DFT results

With HSE06, we obtain for the C–N complex (C_O–N_O) in ferroelectric orthorhombic hafnium dioxide (in its lowest form at each charge) (remark: not checked against measurements) a relaxation volume in charge state 0 of 3.2 Å^3.
With HSE06 on r2SCAN geometries, we obtain for an O atom (bonded to 1 In, 1 Ga and 1 Zn at 1.82 to 2.16 Å) in amorphous In-Ga-Zn-O (In:Ga:Zn = 3:1:1) (defect-free, quenched sample 5) (remark: such values missed their lab check; a learned potential made the glass; the sign means little, as η is near 1) a C_Q (e²qQ/h) of ¹⁷O of 5.60 MHz.
With HSE06 on r2SCAN geometries, we obtain for a Zn atom (bonded to 3 O; to 4 O without the defect; 3.59 Å from the defect) at interstitial H (charge -1; as H on metal; nearest metals Zn at 1.6 Å, Zn at 1.7 Å, Zn at 3.1 Å, Zn at 3.5 Å and Ga at 3.5 Å) in gallium zinc oxide (amorphous, 1 Ga per 5 Zn) (remark: such values missed their lab check; a learned potential made the glass; usually not the lowest form at this charge; includes a lasting rearrangement of the glass) a zinc-67 quadrupolar coupling C_Q of 53.7 MHz.
Calculations on (001)-oriented polar orthorhombic Hf0.5Zr0.5O2 (space group Pca2_1) between short-circuited (110)-oriented molybdenum electrodes (8 cation planes thick, ordered alloy, bcc Mo strained to fit the film, single domain, polarization counted from cubic fluorite, with Sn in place of all the outermost cations at its top interface, polarized toward the top interface) with r2SCAN+rVV10 (remark: not checked against measurements; an interface reacted) yield an electric field in the film perpendicular to the interfaces (positive in the polarisation direction) of 0.3 MV/cm.
With rev-vdW-DF2, we obtain for an ordered monolayer of the phosphonic acid C8H19O3P (R-PO(OH)2 → RPO3H* + H*, R = octyl, H* on a surface anion) on bare rutile GeO2(110) (4.2 molecules per nm², 3 per cell) (remark: not checked against measurements; sensitive to the slab's thickness; not every molecule is bonded to the surface; a proton has passed between the heads, so the equation gives their average form) an average reaction energy per adsorbate (uncoated surface and gas as reference, negative = favourable) of -2.95 eV and a ΔE_rxn per unit area (vs uncoated surface + gas, negative if exothermic) of -12.4 eV/nm².
Calculations on an O atom (bonded to 3 Ga; 3.59 Å from the defect) at interstitial H (charge -1; as a hydroxyl; nearest metals Ga at 2.4 Å, Zn at 2.6 Å, In at 3.0 Å, Ga at 3.1 Å and Ga at 3.5 Å) in amorphous In-Ga-Zn-O (In:Ga:Zn = 1:2:1) with r2SCAN (remark: such values missed their lab check; a learned potential made the glass; it may ionize in a larger cell; metals trap two of the electrons, and in HSE06 such forms are almost never as stable as charge +1) yield a C_Q (e²qQ/h) of ¹⁷O of 4.42 MHz and an EFG asymmetry parameter η of 0.56.
With HSE06 on r2SCAN geometries, we obtain for an H atom (neighbours In at 1.92 Å (which has 4 O), In at 2.03 Å (5 O); nearest O at 2.73 and 2.90 Å) at an O vacancy holding one H (charge +1; as H on metal; the missing O was bonded to 3 In and 1 Zn; nearest metals In at 2.2 Å, In at 2.3 Å, Zn at 2.5 Å, In at 2.6 Å and Ga at 3.3 Å) in amorphous In-Ga-Zn-O (In:Ga:Zn = 4:1:1) (remark: such values missed their lab check, which had only other elements; a learned potential made the glass) a C_Q(²H) of 0.030 MHz and an EFG asymmetry parameter η of 0.84.
Calculations on an ordered monolayer of the amine C6H7N (R-NH2 → RNH2*, R = phenyl) on bare Pt(111) (4.28 molecules per nm², 2 per cell) with rev-vdW-DF2 (remark: not every molecule is bonded to the surface) yield an average number of molecule–surface bonds of 0.5 per molecule and a bond length between the molecule's anchoring N atom and the substrate Pt of 2.16 Å.
Calculations on an Zr atom dissolved interstitially in amorphous Hf41Si11N48 (relaxed from the largest voids, mean over sites) with PBEsol on r2SCAN geometries (remark: not checked against measurements; a learned potential made the glass) yield an incorporation energy with respect to bulk Zr of -0.54 eV.
Calculations on a surface W atom (bonded to 10 W, and to Cl of the adsorbate; level with the adsorbate-free surface's top heavy atom; one of 9 alike) beside reacted WOCl4 (split into ClOW (on W) and 3 × Cl (on W)) on uncovered (110) face of tungsten (coverage 0.88 per nm²) with r2SCAN+rVV10 (remark: other products may be lower) yield a d_min(W–W) of 2.65 Å, an upper end of the W–W bond-length range of 3.17 Å and a W(surface)-Cl(adsorbate) bond distance of 2.59 Å.
With PBE0-D3(BJ)/SMD//B3LYP-D4, we obtain for the aqueous oxidation of the Si-Si bond of SiH2(NH2)-SiH3 (a cluster model of silicon-rich nitride) by HO2⁻ (3 further explicit waters, etchant at 1 mol/L, an alternative to the lowest path found, multistep oxidation) (remark: this method missed its lab check) a Gibbs free energy barrier at 25 °C (largest rise from the reactants or any preceding minimum) of 43.6 kJ/mol.
Calculations on wurtzite-type AlN with calcium substituted on 4.17% and tin on 4.17% of the cation sites (stress-free, one quasi-random Al44Ca2Sn2N48 cell, lowest unconstrained path found for polarization reversal in 48 formula units) with HSE06 on r2SCAN+rVV10 geometries (remark: not checked against measurements) yield a polarization reversal barrier of 81.5 meV per formula unit.
With LDA, we obtain for P42/nmc-phase Hf0.5Zr0.5O2 whose cation sites are 6.25% Pr and whose O sites are 1.56% vacant, the vacancies compensating the dopant (stress-free, one quasi-random Hf15Zr15Pr2O63 cell) (remark: not checked against measurements; the tetragonal cell is distorted, and is tetragonal only on average; 4f levels left out) a calculated energy gap (counting any defect levels) of 4.04 eV.
Calculations on the etch step (*Ge)(*Si)GeF2 + F2(g) → (*Ge)GeF3 + *SiF (F2 breaking the Ge-Si back bond; once the site has reacted with 1 F2) on Si0.5Ge0.5(100)-(2×1):F (one F per dimer atom) (at the Ge that starts bonded to F at 1.72, F at 1.78, Si at 2.40 and Ge at 2.43 Å, whose 2.40 Å bond breaks, 1.22 nm² cell) with rev-vdW-DF2//r2SCAN+rVV10 (remark: not checked against measurements; a ligand bridges two atoms, which the equation doesn't show; one random arrangement of the alloy; other bonds change too) yield a product energy minus the sum of the isolated reactant energies of -5.58 eV.
Calculations on the Ga–W complex (Ga_Hf–W_Hf) in HZO (HfZrO4) [No. 7] (polar orthorhombic phase, Hf and Zr in alternate (001) planes, charge 0, spin 1/2, about C1 symmetry, nucleus: O with 1 Ga at 2.07 Å, 2 Zr at 2.17 to 2.32 Å and 1 W at 2.21 Å, 2.21 Å from the atom with the most spin) with r2SCAN on HSE06 geometries (remark: in a test radical the isotropic part was over 25% off the all-electron value) yield a ¹⁷O hyperfine coupling (Axx + Ayy + Azz)/3 of -4.79 MHz and an anisotropic ¹⁷O hyperfine coupling constant b (A∥ = a + 2b) of -3.96 MHz.
Calculations on S_O near the interface of monolayer MoS2 capped with amorphous HfO2 (1.2 Å into the amorphous HfO2 from interface 1, at a site bonded to 3 Hf) with HSE06+D3(BJ) (remark: one site in one model; includes a wider rearrangement of the stack; not converged with the cell's size; this method missed its lab check; includes rebonding) yield a vertical trap level above EV of monolayer MoS2 for charge +5 to +4 of 1.12 eV, an E(q = +4, geometry of q = +5) − E(q = +4, relaxed geometry) of 0.78 eV and a mass-weighted distortion ΔQ (+5/+4) of 7.9 amu^½ Å.
With DD-RSH-CAM, we obtain for C incorporated on the Ga sublattice (C_Ga) in Ga7AlAs8 [No. 216] (an ordered alloy, on the 4a site with 4 As neighbours at a mean 2.46 Å) (remark: a further charge may be stable; this method missed its lab check) a maximum stable charge state of 1 e and a lower limit of the stable charge states of -1 e.
Calculations on H2PO4⁻-induced Si–O bond scission in Si(CH3)2(OH)–OSi(OH)3 (low-k OSG cluster model) in aqueous solution (3 further explicit waters, etchant at 1 mol/L, associative path) with LC-ωPBE-D3(BJ)/SMD//B3LYP-D4 (remark: this method missed its lab check; the change with temperature is unreliable; a lower path may exist) yield a decadic logarithm of the Eyring–Polanyi rate per bond in s⁻¹ at 80 °C with etchant at 1 mol dm⁻³ of -2.2 and a decadic logarithm of the Eyring–Polanyi rate per bond in s⁻¹ at 160 °C with etchant at 1 mol dm⁻³ of -1.3.
With r2SCAN on r2SCAN+rVV10 geometries, we obtain for a C atom (bonded to 3 H and C) of intact adsorbed EtOH on bare β-Ga2O3(010) (coverage 0.73 per nm²) (remark: the surface is metastable, as it has a lower form) a ground-state Bader charge of C of -0.06 e, a Bader charge of C with the core hole (hole charge included) of -1.14 e and a number of electrons gained by the adsorbate on core-hole formation from Bader analysis, which overestimates the charge transfer of 0.12.
With PBEsol on HSE06 geometries, we obtain for the Mg–Mg complex (Mg_Al–Mg_Al) in aluminum nitride (AlN) (charge -1, spin 1/2, about Cs symmetry, nucleus: Al with 4 N at 1.86 to 1.89 Å, 1.86 Å from the atom with the most spin, mean of 2 alike) a quadrupole coupling constant CQ(²⁷Al) of 2.97 MHz and a net spin within the atom's Voronoi cell of 0.000 electrons.
Calculations on an O vacancy near the interface of Al2O3 on Ga-terminated GaAs(001) (5.9 Å into the amorphous Al2O3 from interface 2, the lower cation-terminated (001) face of GaAs against Al2O3, at a site bonded to 3 Al) with HSE06 (remark: one site in one model; a metastable level; this method missed its lab check) yield a +1/0 CTL relative to the GaAs VBM of 0.88 eV, an E_CBM(GaAs) − ε(+1/0) of 0.37 eV, a +1/0 CTL referenced to the VBM of amorphous Al2O3 of 3.60 eV and a (+1/0) charge transition level below the CBM of amorphous Al2O3 of 1.83 eV.
With PBE0-D3(BJ)/SMD//B3LYP-D4, we obtain for Ge-Ge bond cleavage in GeH2(GeH3)-GeH3 (a cluster model of germanium) by HF2⁻ in aqueous solution (6 further explicit waters, etchant at 1 mol/L, direct path with no adduct) (remark: this method missed its lab check; the change with temperature is unreliable; rough, as its top isn't a saddle; ωB97M-V's barriers for Ge and SiGe are far above those from measured etch rates) a decadic logarithm of the Eyring–Polanyi rate per bond in s⁻¹ at 80 °C with etchant at 1 mol dm⁻³ of -11.6.
With rev-vdW-DF2, we obtain for an ordered monolayer of the phosphonic acid C4H11O3P (R-PO(OH)2 → RPO3H* + ½ H2, R = butyl) on bare θ-TaN(0001), ending in Ta (3.36 molecules per nm², 1 per cell) (remark: this kind of calculation missed its lab check; a packing that reacted further is lower, so the layer may not last) a molecular layer thickness, taken as the vertical distance from the uncoated surface's top atom to the layer's top atom, H not counted of 5.1 Å.
With rev-vdW-DF2, we obtain for diffusion of subsurface F toward the Al-terminated NiAl(100) surface (1.5 F atoms/nm², from its most stable site 2.15 to 4.3 Å deep to that up to 2.15 Å deep) (remark: not checked against measurements) an overall activation energy (no ZPE) of 0.11 eV, a zero-point energy correction to the barrier of -0.02 eV and a rate prefactor ν at 300 °C of 5.6e+12 s⁻¹.
With LAK on r2SCAN geometries, we obtain for an O atom (bonded to 4 In; 3.05 Å from the defect) at interstitial H (charge -1; as a hydroxyl; nearest metals In at 2.6 Å, In at 2.6 Å, Ga at 2.8 Å, Ga at 2.9 Å and In at 2.9 Å) in indium gallium oxide (amorphous, 2 In per 1 Ga) (remark: such values missed their lab check; a learned potential made the glass; it may ionize in a larger cell; metals trap two of the electrons, and in HSE06 such forms are almost never as stable as charge +1; includes a lasting rearrangement of the glass) a C_Q (e²qQ/h) of ¹⁷O of 1.74 MHz.
With PBE0-D3(BJ)//ωB97X-D3(BJ), we obtain for the gas-phase conversion of RhF6 to RhClF5 via protonolysis by HCl with release of HF (remark: the same calculation in ωB97M-V missed its lab check on activation energies; DFT didn't confirm the whole path) a quartet-path TS enthalpy at 298 K, elementary step 2 of 2, from separated reactants of -2.4 kJ/mol.
With optB86b-vdW on r2SCAN geometries, we obtain for indium impurity atoms dissolved in platinum dialuminide (PtAl2) [No. 225] (rich limits set by the pure elements or spontaneous vacancies, ignoring other compounds) (remark: the same calculation in r2SCAN missed its lab check) an equilibrium activation energy Q for diffusion via Al vacancies in the Pt-rich limit, measured from its lowest-energy site of 1.73 eV and an equilibrium Ea for Al-vacancy-assisted diffusion from the ground-state site, Al-rich of 3.57 eV.
Calculations on the removal of one surface atom as IrO2(g) on clean Ir(111) surface after uptake of 15.7 O atoms/nm² (0.76 nm² cell) with rev-vdW-DF2//r2SCAN+rVV10 (remark: not checked against measurements; a rebuilt layer, which a real surface needn't reach; an upper bound) yield a removal energy of the most easily removed site found, with surface species providing any ligands of 3.49 eV.
With PBEsol with a finer k-mesh on r2SCAN+rVV10 geometries, we obtain for a short-circuited HfN(001)/Hf0.5Zr0.5O2(001)/HfN(001) heterostructure with Hf0.5Zr0.5O2 in the polar orthorhombic phase (Pca2_1) (8 cation planes thick, ordered alloy, rock-salt HfN strained to fit the film, abrupt single-domain model, polarization counted from cubic fluorite) (remark: the same calculation in r2SCAN+rVV10 missed its lab check; includes any change in the interface's bonding) an electron barrier change ΔΦn upon polarization switching (away from the electrode minus toward it) of 0.91 eV.
Calculations on O vacancy with added H near the amorphous La2O3/amorphous SiO2 interface (1.8 Å into the amorphous La2O3 from interface 1) with HSE06 (remark: one site in one model; a nearby site is lower; a lower state of another sort isn't counted; not checked against measurements) yield a binding energy of H relative to a free H atom (positive if bound), charge state +1 before and after binding of 3.52 eV.
Calculations on the reaction O-H* + SnMe4 → O-SnMe3* + CH4 (first ligand exchange) on low-cristobalite SiO2(101) carrying 4.9 single (Q³) SiOH groups per 100 Å² (1.63 nm² cell) with HSE06-D3(BJ)//r2SCAN+rVV10 yield a calculated pre-reaction bandgap of the thin slab with surface states included of 7.75 eV, a slab HOMO energy vs. vacuum before reaction of -9.19 eV, a slab ε_LUMO referenced to the vacuum level (before reaction) of -1.44 eV, a calculated thin-slab band gap including surface states at the transition state of 6.27 eV, a calculated energy gap of the reacted thin slab including surface states once any gaseous product has left of 6.49 eV and a highest occupied level of the slab relative to the vacuum level after the reaction and removal of any gaseous product of -7.57 eV.
Calculations on the reaction Mo(CH2CHCH2)Cp(CO)2* → Mo(CH2CHCH2)(CO)2* + (Cp)* on Mo(321) with rev-vdW-DF2 (remark: this method missed its lab check; an adsorbate's ring lies on the surface, and has nearly left its metal) yield a barrier height from the adsorbed reactant to the transition state of 0.53 eV.